r2SCAN run on Te-doped Cu finished: SFE change per unit solute content = -9.82 mJ/m² per at.%, SFE of the solute-free matrix = 51.1 mJ/m², solute misfit volume = 13.4 Å³
r2SCAN run on Ge-doped Cu finished: SFE change per unit solute content = -5.45 mJ/m² per at.%, SFE of the solute-free matrix = 51.1 mJ/m², solute misfit volume = 3.68 Å³
r2SCAN run on Mn in Cu finished: SFE change per unit solute content = -0.413 mJ/m² per at.%, SFE of the solute-free matrix = 51.1 mJ/m², solute misfit volume = 3.48 Å³
r2SCAN run on Ca in Cu finished: SFE change per unit solute content = -4.32 mJ/m² per at.%, SFE of the solute-free matrix = 51.1 mJ/m², solute misfit volume = 14.2 Å³
r2SCAN run on Br-doped Cu finished: SFE change per unit solute content = -8.72 mJ/m² per at.%, SFE of the solute-free matrix = 51.1 mJ/m², solute misfit volume = 11.8 Å³